With r2SCAN, we obtain for LaYV2O8 (I-4m2) a hole Fröhlich mass of 2.8 m0 and an electron Fröhlich mass of 1.3 m0.

With r²SCAN and r²SCAN+rVV10, we obtain for Cu₂BeGeTe₄ (I-4, tetragonal) a high-frequency dielectric constant of 14.1, an ionic contribution to the dielectric constant of 1.18, a refractive index of 3.75, a birefringence Δn of 0.044, a sub-bandgap reflectance of 0.335 and an electronic polarizability of 39.2 Å³ per formula unit.

Calculations on BaSbO(BO3) (Pnma) with r2SCAN yield a formation energy relative to the convex hull of 0.0 meV atom⁻¹, an E_coh of 5.62 eV per atom, a density ρ of 5.13 g/cm³ and a ΔHf (incl. SOC) of -2.451 eV per atom.

With r2SCAN, we obtain for double perovskite Ca₂GaTaO₆ a formation energy relative to the convex hull of 0.0 meV atom⁻¹, an E_coh of 6.25 eV per atom, a density ρ of 6.18 g/cm³ and a ΔHf (incl. SOC) of -3.046 eV per atom.

With r2SCAN, we obtain for SrGeSe₂ (Pmc2₁, orthorhombic) (remark: signs depend on the cell's orientation) a SHG coefficient d31 of -65.6 pm/V, a SHG coefficient d33 of -22.3 pm/V and a SHG coefficient d32 of -5.65 pm/V.

With r²SCAN + spin-orbit coupling, we obtain for Zr₃Ni₄Ge₄ (Immm, orthorhombic) (remark: The undoped crystal's own electrons and holes change the coefficient by 10 μV/K or more up to 10²⁰ per cm³ at 300 K, up to 10²¹ at 600 K and up to 10²¹ at 900 K, and the second set's often at heavier doping and lower temperature too. Those values hang on the overlap, and on giving electrons and holes the same relaxation time. HSE06 gives these bands no gap) an undoped electrical conductivity over relaxation time at 300 K of 72 ×10¹⁸ per Ω m s, an undoped electrical conductivity over relaxation time at 600 K of 81 ×10¹⁸ per Ω m s and an undoped electrical conductivity over relaxation time at 900 K of 88 ×10¹⁸ per Ω m s.

Calculations on SmAuAl (Pnma) with r2SCAN yield a highest phonon energy ħω_max of 35 meV.

With r²SCAN + spin-orbit coupling, we obtain for Se₂S (P2₁, monoclinic) an equilibrium electron-hole pair density of the undoped crystal at 900 K of 1.6e+16 cm⁻³.